PtPd4Bi (C2/m), (100) surface, 9.3 Å film
functional: rev-vdW-DF2
electronic DOS in a window of about ±0.2 eV centered on the Fermi energy: 0.771 states/eV per atom

Ru3B (Cmcm), (110) surface, 10.6 Å film
functional: r2SCAN meta-GGA
electronic DOS in a window of about ±0.2 eV centered on the Fermi energy: 0.885 states/eV per atom

(10-10) Al4GaFe7 surface (P-3m1), d_slab = 7.0 Å
functional: HSE06 hybrid DFT
remark: doubtful: the cells may differ in a second way, such as a distortion that only some of them made, so their differences needn't come from the stated change
electronic DOS in a window of about ±0.2 eV centered on the Fermi energy: 0.274 states/eV per atom
spin polarization near the Fermi level: -13.27 %
largest local magnetic moment (spin contribution): 3.141 Bohr magnetons

(010) Rh2Ta surface (Cmmm), d_slab = 17.9 Å
functional: HSE06 hybrid DFT
electronic DOS in a window of about ±0.2 eV centered on the Fermi energy: 0.297 states/eV per atom

Ir2Si (Pnma), (001) surface, 11.5 Å film
functional: r²SCAN+SOC
electronic DOS in a window of about ±0.2 eV centered on the Fermi energy: 0.600 states/eV per atom

PdVTe4 (Cm), 2D sheet, 1-layer slab
functional: r²SCAN+D3(BJ)
electronic DOS in a window of about ±0.2 eV centered on the Fermi energy: 0.302 states/eV per atom
spin polarization near the Fermi level: -13.36 %
largest local magnetic moment (spin contribution): 1.483 Bohr magnetons

(110) PtRh surface (P4/nmm), d_slab = 7.7 Å
functional: r2SCAN meta-GGA
electronic DOS in a window of about ±0.2 eV centered on the Fermi energy: 1.597 states/eV per atom

(11-20) Cu3NiCo2 surface (P3m1), d_slab = 6.2 Å
functional: HSE06 hybrid DFT
electronic DOS in a window of about ±0.2 eV centered on the Fermi energy: 0.246 states/eV per atom
spin polarization near the Fermi level: -16.00 %
largest local magnetic moment (spin contribution): 2.150 Bohr magnetons

AgCu2 (P3112), (11-20) surface, 8.4 Å film
functional: HSEsol
electronic DOS in a window of about ±0.2 eV centered on the Fermi energy: 0.206 states/eV per atom

Al3Zr2 (P4/m)
functional: HSE06 hybrid DFT
electronic DOS in a window of about ±0.2 eV centered on the Fermi energy: 0.424 states/eV per atom

(100) NiCo2Mo surface (I-4m2), d_slab = 7.1 Å
functional: optB86b-vdW
electronic DOS in a window of about ±0.2 eV centered on the Fermi energy: 1.304 states/eV per atom
spin polarization near the Fermi level: -29.57 %
largest local magnetic moment (spin contribution): 1.577 Bohr magnetons

(110) NiFe8 surface (I4/mmm), d_slab = 11.9 Å
functional: DFT (PBEsol)
electronic DOS in a window of about ±0.2 eV centered on the Fermi energy: 1.098 states/eV per atom
spin polarization near the Fermi level: -25.45 %
largest local magnetic moment (spin contribution): 2.716 Bohr magnetons

(110) SnCoMn2 surface (F-43m), d_slab = 6.3 Å
functional: DFT (PBEsol)
remark: doubtful: the cells may be in different spin or electronic states, so their differences needn't come from the stated change
electronic DOS in a window of about ±0.2 eV centered on the Fermi energy: 0.882 states/eV per atom
spin polarization near the Fermi level: -18.95 %
largest local magnetic moment (spin contribution): 3.608 Bohr magnetons

NiTi2, (101) slab, approximately 14 Å thick, {310} in cubic notation, with niobium replacing the outermost titanium
functional: r2SCAN meta-GGA
electronic DOS in a window of about ±0.2 eV centered on the Fermi energy: 0.853 states/eV per atom

(110) CsCl-type CdTm surface, d_slab = 5.2 Å
functional: DFT-LDA
electronic DOS in a window of about ±0.2 eV centered on the Fermi energy: 3.086 states/eV per atom
spin polarization near the Fermi level: -71.63 %
largest local magnetic moment (spin contribution): 1.305 Bohr magnetons

(101) CoCr2B2 surface (P4/mbm), d_slab = 7.8 Å
functional: r2SCAN meta-GGA
electronic DOS in a window of about ±0.2 eV centered on the Fermi energy: 0.523 states/eV per atom
spin polarization near the Fermi level: 48.04 %
largest local magnetic moment (spin contribution): 3.127 Bohr magnetons

BaAu3Si (R3m), (11-20) surface, 6.8 Å film
functional: HSE06 hybrid DFT
remark: doubtful: the cells may differ in a second way, such as a distortion that only some of them made, so their differences needn't come from the stated change
electronic DOS in a window of about ±0.2 eV centered on the Fermi energy: 0.581 states/eV per atom

(110) MnCr2V surface (F-43m), d_slab = 4.0 Å
functional: rMS-RPBEl
remark: doubtful
electronic DOS in a window of about ±0.2 eV centered on the Fermi energy: 0.805 states/eV per atom
spin polarization near the Fermi level: -54.90 %
largest local magnetic moment (spin contribution): 3.346 Bohr magnetons

(100) Ga2Rh2Y surface (P4/nmm), d_slab = 6.3 Å
functional: HSE06 hybrid DFT
electronic DOS in a window of about ±0.2 eV centered on the Fermi energy: 0.330 states/eV per atom

Cu4Ni2Y, (101) slab, with a thickness of about 8 Å, orientation given in the ordered crystal's own axes
functional: MS-PBEl
electronic DOS in a window of about ±0.2 eV centered on the Fermi energy: 0.625 states/eV per atom

Zr7Hf2 (P-62m)
functional: r2SCAN meta-GGA
electronic DOS in a window of about ±0.2 eV centered on the Fermi energy: 1.020 states/eV per atom

(110) Fe3Ge surface (Fm-3m), d_slab = 6.0 Å
functional: MGGAC
electronic DOS in a window of about ±0.2 eV centered on the Fermi energy: 0.691 states/eV per atom
largest local magnetic moment (spin contribution): 2.974 Bohr magnetons

Ti2CrIr (Fm-3m), (110) surface, 6.4 Å film
functional: r²SCAN+rVV10
electronic DOS in a window of about ±0.2 eV centered on the Fermi energy: 0.761 states/eV per atom
spin polarization near the Fermi level: -19.69 %
largest local magnetic moment (spin contribution): 3.630 Bohr magnetons

Ni2B (Pnma), (001) surface, 9.3 Å film
functional: r2SCAN meta-GGA
electronic DOS in a window of about ±0.2 eV centered on the Fermi energy: 0.546 states/eV per atom

(100) Rh2TbGe2 surface (I4/mmm), d_slab = 8.2 Å
functional: HSE06 hybrid DFT
electronic DOS in a window of about ±0.2 eV centered on the Fermi energy: 0.378 states/eV per atom
spin polarization near the Fermi level: 8.00 %
largest local magnetic moment (spin contribution): 6.126 Bohr magnetons

(001) CaBa surface (P4/nmm), d_slab = 9.0 Å
functional: r²SCAN+SOC
electronic DOS in a window of about ±0.2 eV centered on the Fermi energy: 1.488 states/eV per atom

(0001) Pt2Te surface (P63/mmc), d_slab = 17.4 Å
functional: r²SCAN+SOC
electronic DOS in a window of about ±0.2 eV centered on the Fermi energy: 0.392 states/eV per atom

Zr4CSb2As, (11-20) slab, approximately 7 Å thick, with Bi on the outermost Sb sites
functional: HSE03
electronic DOS in a window of about ±0.2 eV centered on the Fermi energy: 0.551 states/eV per atom

(110) CuAg4Mg5 surface (P4/mmm), d_slab = 9.1 Å
functional: DFT (PBEsol)
electronic DOS in a window of about ±0.2 eV centered on the Fermi energy: 0.415 states/eV per atom

(110) Cu2YLa surface (Fm-3m), d_slab = 9.9 Å
functional: DFT (PBEsol)
electronic DOS in a window of about ±0.2 eV centered on the Fermi energy: 0.906 states/eV per atom

(001) MnScGe surface (P4/nmm), d_slab = 20.2 Å
functional: HSE06 hybrid DFT
electronic DOS in a window of about ±0.2 eV centered on the Fermi energy: 0.325 states/eV per atom
spin polarization near the Fermi level: -63.23 %
largest local magnetic moment (spin contribution): 3.841 Bohr magnetons

(110) Ag5ZrSc4 surface (P4/mmm), d_slab = 4.7 Å
functional: DFT (PBEsol)
electronic DOS in a window of about ±0.2 eV centered on the Fermi energy: 1.447 states/eV per atom